Sc(NH3)Br3 (P-1), electrons in the conduction band by HSE06 + SOC → Seebeck coefficient at 600 K and a carrier concentration of 1e+18 cm⁻³ -745 μV/K, Seebeck coefficient at 600 K and a carrier concentration of 1e+19 cm⁻³ -546 μV/K, Seebeck coefficient at 600 K and a carrier concentration of 1e+20 cm⁻³ -348 μV/K, Seebeck coefficient at 600 K and a carrier concentration of 1e+21 cm⁻³ -150 μV/K
InNbB2O6 (Pmn2_1), electrons in the conduction band by HSE06 + SOC → Seebeck coefficient at 600 K and a carrier concentration of 1e+18 cm⁻³ -600 μV/K, Seebeck coefficient at 600 K and a carrier concentration of 1e+19 cm⁻³ -403 μV/K, Seebeck coefficient at 600 K and a carrier concentration of 1e+20 cm⁻³ -223 μV/K, Seebeck coefficient at 600 K and a carrier concentration of 1e+21 cm⁻³ -112 μV/K
Ba3SiO5 (I4/mcm), electrons by r2SCAN + SOC → Seebeck coefficient at 600 K and a carrier concentration of 1e+18 cm⁻³ -735 μV/K, Seebeck coefficient at 600 K and a carrier concentration of 1e+19 cm⁻³ -537 μV/K, Seebeck coefficient at 600 K and a carrier concentration of 1e+20 cm⁻³ -339 μV/K, Seebeck coefficient at 600 K and a carrier concentration of 1e+21 cm⁻³ -141 μV/K
barium sulfide (BaS2) (C2/c), free holes by r2SCAN + SOC → Seebeck coefficient at 600 K and a carrier concentration of 1e+18 cm⁻³ 767 μV/K, Seebeck coefficient at 600 K and a carrier concentration of 1e+19 cm⁻³ 569 μV/K, Seebeck coefficient at 600 K and a carrier concentration of 1e+20 cm⁻³ 372 μV/K, Seebeck coefficient at 600 K and a carrier concentration of 1e+21 cm⁻³ 182 μV/K
calcium uranium oxide (Ca3UO6) (R-3), free holes by r2SCAN + SOC → Seebeck coefficient at 600 K and a carrier concentration of 1e+18 cm⁻³ 746 μV/K, Seebeck coefficient at 600 K and a carrier concentration of 1e+19 cm⁻³ 548 μV/K, Seebeck coefficient at 600 K and a carrier concentration of 1e+20 cm⁻³ 351 μV/K, Seebeck coefficient at 600 K and a carrier concentration of 1e+21 cm⁻³ 165 μV/K
Li2SnS3 (C2/c), electrons by HSE06 + SOC → Seebeck coefficient at 600 K and a carrier concentration of 1e+18 cm⁻³ -632 μV/K, Seebeck coefficient at 600 K and a carrier concentration of 1e+19 cm⁻³ -435 μV/K, Seebeck coefficient at 600 K and a carrier concentration of 1e+20 cm⁻³ -248 μV/K, Seebeck coefficient at 600 K and a carrier concentration of 1e+21 cm⁻³ -93 μV/K
Be(H2PO2)2 (P41212), holes by r2SCAN + SOC → Seebeck coefficient at 600 K and a carrier concentration of 1e+18 cm⁻³ 761 μV/K, Seebeck coefficient at 600 K and a carrier concentration of 1e+19 cm⁻³ 562 μV/K, Seebeck coefficient at 600 K and a carrier concentration of 1e+20 cm⁻³ 364 μV/K, Seebeck coefficient at 600 K and a carrier concentration of 1e+21 cm⁻³ 169 μV/K
BaMgSiS4 (P2_1/m), free holes by HSE06 + SOC → Seebeck coefficient at 600 K and a carrier concentration of 1e+18 cm⁻³ 683 μV/K, Seebeck coefficient at 600 K and a carrier concentration of 1e+19 cm⁻³ 485 μV/K, Seebeck coefficient at 600 K and a carrier concentration of 1e+20 cm⁻³ 288 μV/K, Seebeck coefficient at 600 K and a carrier concentration of 1e+21 cm⁻³ 95 μV/K
AgCd2GaSe4 (Pm), electrons by r2SCAN + SOC (remark: The undoped crystal's own electrons and holes change the coefficient by 10 μV/K or more up to 10²⁰ per cm³ at 300 K, up to 10²⁰ at 600 K and up to 10²⁰ at 900 K, and the second set's often at heavier doping and lower temperature too. Those values, of which some even have their sign reversed, hang on the gap, and on giving electrons and holes the same relaxation time. r2SCAN usually makes a gap too narrow. HSE06 gives these bands a gap of 0.02 eV) → Seebeck coefficient at 600 K and a carrier concentration of 1e+18 cm⁻³ -4 μV/K, Seebeck coefficient at 600 K and a carrier concentration of 1e+19 cm⁻³ -11 μV/K, Seebeck coefficient at 600 K and a carrier concentration of 1e+20 cm⁻³ -65 μV/K
CrGa4 (Im-3m), holes by HSE06 + SOC → Seebeck coefficient at 600 K and a carrier concentration of 1e+18 cm⁻³ 28 μV/K, Seebeck coefficient at 600 K and a carrier concentration of 1e+19 cm⁻³ 30 μV/K, Seebeck coefficient at 600 K and a carrier concentration of 1e+20 cm⁻³ 41 μV/K, Seebeck coefficient at 600 K and a carrier concentration of 1e+21 cm⁻³ 62 μV/K
rubidium tin chloride (Rb2SnCl6) (Fm-3m), electrons in the conduction band by r2SCAN + SOC → Seebeck coefficient at 600 K and a carrier concentration of 1e+18 cm⁻³ -493 μV/K, Seebeck coefficient at 600 K and a carrier concentration of 1e+19 cm⁻³ -298 μV/K, Seebeck coefficient at 600 K and a carrier concentration of 1e+20 cm⁻³ -125 μV/K
BaGe6N8 (Imm2), free holes by HSE06 + SOC → Seebeck coefficient at 600 K and a carrier concentration of 1e+18 cm⁻³ 747 μV/K, Seebeck coefficient at 600 K and a carrier concentration of 1e+19 cm⁻³ 549 μV/K, Seebeck coefficient at 600 K and a carrier concentration of 1e+20 cm⁻³ 352 μV/K, Seebeck coefficient at 600 K and a carrier concentration of 1e+21 cm⁻³ 163 μV/K
hexagonal GeSb2Te4, free holes by r2SCAN + SOC (remark: The undoped crystal's own electrons and holes change the coefficient by 10 μV/K or more up to 10¹⁸ per cm³ at 300 K, up to 10¹⁹ at 600 K and up to 10²⁰ at 900 K, and the second set's often at heavier doping and lower temperature too. Those values hang on the gap, and on giving electrons and holes the same relaxation time. r2SCAN usually makes a gap too narrow. HSE06 gives these bands a gap of 0.21 eV) → Seebeck coefficient at 600 K and a carrier concentration of 1e+18 cm⁻³ 78 μV/K, Seebeck coefficient at 600 K and a carrier concentration of 1e+19 cm⁻³ 210 μV/K, Seebeck coefficient at 600 K and a carrier concentration of 1e+20 cm⁻³ 179 μV/K, Seebeck coefficient at 600 K and a carrier concentration of 1e+21 cm⁻³ 61 μV/K
Cu2SiO3 (Imm2), free holes by r2SCAN + SOC (remark: The undoped crystal's own electrons and holes change the coefficient by 10 μV/K or more up to 10¹⁸ per cm³ at 600 K and up to 10¹⁹ at 900 K, and the second set's often at heavier doping and lower temperature too. Those values, of which some even have their sign reversed, hang on the gap, and on giving electrons and holes the same relaxation time. r2SCAN usually makes a gap too narrow. HSE06 gives these bands a gap of 2.34 eV; The holes are so heavy that they may hop rather than move in bands, which the calculation assumes) → Seebeck coefficient at 600 K and a carrier concentration of 1e+18 cm⁻³ 825 μV/K, Seebeck coefficient at 600 K and a carrier concentration of 1e+19 cm⁻³ 651 μV/K, Seebeck coefficient at 600 K and a carrier concentration of 1e+20 cm⁻³ 453 μV/K, Seebeck coefficient at 600 K and a carrier concentration of 1e+21 cm⁻³ 257 μV/K
barium gold sulfide (BaAu2S2) (I4_1/amd), electrons in the conduction band by HSE06 + SOC → Seebeck coefficient at 600 K and a carrier concentration of 1e+18 cm⁻³ -560 μV/K, Seebeck coefficient at 600 K and a carrier concentration of 1e+19 cm⁻³ -363 μV/K, Seebeck coefficient at 600 K and a carrier concentration of 1e+20 cm⁻³ -178 μV/K, Seebeck coefficient at 600 K and a carrier concentration of 1e+21 cm⁻³ -59 μV/K
CuSiAsS (R3m), holes by HSE06 + SOC → Seebeck coefficient at 600 K and a carrier concentration of 1e+18 cm⁻³ 604 μV/K, Seebeck coefficient at 600 K and a carrier concentration of 1e+19 cm⁻³ 407 μV/K, Seebeck coefficient at 600 K and a carrier concentration of 1e+20 cm⁻³ 216 μV/K, Seebeck coefficient at 600 K and a carrier concentration of 1e+21 cm⁻³ 70 μV/K
ZnIr2S4 (Fd-3m), electrons by r2SCAN + SOC (remark: The undoped crystal's own electrons and holes change the coefficient by 10 μV/K or more up to 10¹⁸ per cm³ at 900 K, and the second set's often at heavier doping and lower temperature too. Those values hang on the gap, and on giving electrons and holes the same relaxation time. r2SCAN usually makes a gap too narrow. HSE06 gives these bands a gap of 2.13 eV) → Seebeck coefficient at 600 K and a carrier concentration of 1e+18 cm⁻³ -693 μV/K, Seebeck coefficient at 600 K and a carrier concentration of 1e+19 cm⁻³ -495 μV/K, Seebeck coefficient at 600 K and a carrier concentration of 1e+20 cm⁻³ -302 μV/K, Seebeck coefficient at 600 K and a carrier concentration of 1e+21 cm⁻³ -137 μV/K
SrInAs (Pnma), holes by HSE06 + SOC → Seebeck coefficient at 600 K and a carrier concentration of 1e+18 cm⁻³ -3 μV/K, Seebeck coefficient at 600 K and a carrier concentration of 1e+19 cm⁻³ -2 μV/K, Seebeck coefficient at 600 K and a carrier concentration of 1e+20 cm⁻³ 11 μV/K, Seebeck coefficient at 600 K and a carrier concentration of 1e+21 cm⁻³ 23 μV/K
tetragonal perovskite SrSnO3, free holes by HSE06 + SOC → Seebeck coefficient at 600 K and a carrier concentration of 1e+18 cm⁻³ 809 μV/K, Seebeck coefficient at 600 K and a carrier concentration of 1e+19 cm⁻³ 610 μV/K, Seebeck coefficient at 600 K and a carrier concentration of 1e+20 cm⁻³ 412 μV/K, Seebeck coefficient at 600 K and a carrier concentration of 1e+21 cm⁻³ 216 μV/K
SrCaLaBiO6 (Pc), electrons in the conduction band by HSE06 + SOC → Seebeck coefficient at 600 K and a carrier concentration of 1e+18 cm⁻³ -586 μV/K, Seebeck coefficient at 600 K and a carrier concentration of 1e+19 cm⁻³ -391 μV/K, Seebeck coefficient at 600 K and a carrier concentration of 1e+20 cm⁻³ -213 μV/K, Seebeck coefficient at 600 K and a carrier concentration of 1e+21 cm⁻³ -96 μV/K
Ba3SrN2F2 (Cm), free holes by r2SCAN + SOC (remark: The undoped crystal's own electrons and holes change the coefficient by 10 μV/K or more up to 10¹⁸ per cm³ at 900 K, and the second set's often at heavier doping and lower temperature too. Those values hang on the gap, and on giving electrons and holes the same relaxation time. r2SCAN usually makes a gap too narrow. HSE06 gives these bands a gap of 2.14 eV; The holes are so heavy that they may hop rather than move in bands, which the calculation assumes) → Seebeck coefficient at 600 K and a carrier concentration of 1e+18 cm⁻³ 865 μV/K, Seebeck coefficient at 600 K and a carrier concentration of 1e+19 cm⁻³ 666 μV/K, Seebeck coefficient at 600 K and a carrier concentration of 1e+20 cm⁻³ 468 μV/K, Seebeck coefficient at 600 K and a carrier concentration of 1e+21 cm⁻³ 269 μV/K
aluminum fluoride (AlF3) (Im-3), electrons in the conduction band by HSE06 + SOC → Seebeck coefficient at 600 K and a carrier concentration of 1e+18 cm⁻³ -506 μV/K, Seebeck coefficient at 600 K and a carrier concentration of 1e+19 cm⁻³ -310 μV/K, Seebeck coefficient at 600 K and a carrier concentration of 1e+20 cm⁻³ -133 μV/K
scandium titanium rhodium boride (Sc2TiRh5B2) (P4/mbm), free holes by r2SCAN + SOC (remark: The undoped crystal's own electrons and holes change the coefficient by 10 μV/K or more up to 10²¹ per cm³ at 300 K, up to 10²¹ at 600 K and up to 10²¹ at 900 K, and the second set's often at heavier doping and lower temperature too. Those values, of which some even have their sign reversed, hang on the overlap, and on giving electrons and holes the same relaxation time. r2SCAN can close a real gap) → Seebeck coefficient at 600 K and a carrier concentration of 1e+18 cm⁻³ -9 μV/K, Seebeck coefficient at 600 K and a carrier concentration of 1e+19 cm⁻³ -9 μV/K, Seebeck coefficient at 600 K and a carrier concentration of 1e+20 cm⁻³ -9 μV/K, Seebeck coefficient at 600 K and a carrier concentration of 1e+21 cm⁻³ -8 μV/K
Cu2ZnGeTe3S (Cm), holes by HSE06 + SOC → Seebeck coefficient at 600 K and a carrier concentration of 1e+18 cm⁻³ 378 μV/K, Seebeck coefficient at 600 K and a carrier concentration of 1e+19 cm⁻³ 316 μV/K, Seebeck coefficient at 600 K and a carrier concentration of 1e+20 cm⁻³ 162 μV/K, Seebeck coefficient at 600 K and a carrier concentration of 1e+21 cm⁻³ 88 μV/K
InTe2Se (P2_1/m), electrons in the conduction band by r2SCAN + SOC (remark: The undoped crystal's own electrons and holes change the coefficient by 10 μV/K or more up to 10²¹ per cm³ at 300 K, up to 10²¹ at 600 K and up to 10²¹ at 900 K, and the second set's often at heavier doping and lower temperature too. Those values, of which some even have their sign reversed, hang on the overlap, and on giving electrons and holes the same relaxation time. r2SCAN can close a real gap) → Seebeck coefficient at 600 K and a carrier concentration of 1e+18 cm⁻³ 0 μV/K, Seebeck coefficient at 600 K and a carrier concentration of 1e+19 cm⁻³ 0 μV/K, Seebeck coefficient at 600 K and a carrier concentration of 1e+20 cm⁻³ 0 μV/K, Seebeck coefficient at 600 K and a carrier concentration of 1e+21 cm⁻³ 2 μV/K
Li2Sn(OH)6·2H2O (P2_1/c), electrons in the conduction band by r2SCAN + SOC → Seebeck coefficient at 600 K and a carrier concentration of 1e+18 cm⁻³ -499 μV/K, Seebeck coefficient at 600 K and a carrier concentration of 1e+19 cm⁻³ -304 μV/K, Seebeck coefficient at 600 K and a carrier concentration of 1e+20 cm⁻³ -130 μV/K
intermetallic Ba5Sn3 (I4/mcm), free holes by r2SCAN + SOC (remark: The undoped crystal's own electrons and holes change the coefficient by 10 μV/K or more up to 10²⁰ per cm³ at 300 K, up to 10²⁰ at 600 K and up to 10²¹ at 900 K, and the second set's often at heavier doping and lower temperature too. Those values hang on the overlap, and on giving electrons and holes the same relaxation time. r2SCAN can close a real gap. HSE06 gives these bands no gap) → Seebeck coefficient at 600 K and a carrier concentration of 1e+18 cm⁻³ 36 μV/K, Seebeck coefficient at 600 K and a carrier concentration of 1e+19 cm⁻³ 37 μV/K, Seebeck coefficient at 600 K and a carrier concentration of 1e+20 cm⁻³ 45 μV/K, Seebeck coefficient at 600 K and a carrier concentration of 1e+21 cm⁻³ 25 μV/K
Ag2CdSnTe3S (Cm), electrons in the conduction band by HSE06 + SOC → Seebeck coefficient at 600 K and a carrier concentration of 1e+18 cm⁻³ -314 μV/K, Seebeck coefficient at 600 K and a carrier concentration of 1e+19 cm⁻³ -152 μV/K, Seebeck coefficient at 600 K and a carrier concentration of 1e+20 cm⁻³ -87 μV/K
magnesium fluoride (MgF2) (Pa-3), electrons in the conduction band by r2SCAN + SOC → Seebeck coefficient at 600 K and a carrier concentration of 1e+18 cm⁻³ -497 μV/K, Seebeck coefficient at 600 K and a carrier concentration of 1e+19 cm⁻³ -302 μV/K, Seebeck coefficient at 600 K and a carrier concentration of 1e+20 cm⁻³ -126 μV/K
bismuth niobium oxide (Bi3NbO7) (P-1), electrons in the conduction band by HSE06 + SOC → Seebeck coefficient at 600 K and a carrier concentration of 1e+18 cm⁻³ -726 μV/K, Seebeck coefficient at 600 K and a carrier concentration of 1e+19 cm⁻³ -527 μV/K, Seebeck coefficient at 600 K and a carrier concentration of 1e+20 cm⁻³ -329 μV/K, Seebeck coefficient at 600 K and a carrier concentration of 1e+21 cm⁻³ -130 μV/K
gold gallium selenide (AuGaSe2) (P4_2/m), free holes by HSE06 + SOC → Seebeck coefficient at 600 K and a carrier concentration of 1e+18 cm⁻³ 603 μV/K, Seebeck coefficient at 600 K and a carrier concentration of 1e+19 cm⁻³ 406 μV/K, Seebeck coefficient at 600 K and a carrier concentration of 1e+20 cm⁻³ 217 μV/K, Seebeck coefficient at 600 K and a carrier concentration of 1e+21 cm⁻³ 75 μV/K
cesium rhenium fluoride (CsReF8) (P4/nmm), free holes by r2SCAN + SOC (remark: The holes are so heavy that they may hop rather than move in bands, which the calculation assumes) → Seebeck coefficient at 600 K and a carrier concentration of 1e+18 cm⁻³ 833 μV/K, Seebeck coefficient at 600 K and a carrier concentration of 1e+19 cm⁻³ 635 μV/K, Seebeck coefficient at 600 K and a carrier concentration of 1e+20 cm⁻³ 436 μV/K, Seebeck coefficient at 600 K and a carrier concentration of 1e+21 cm⁻³ 232 μV/K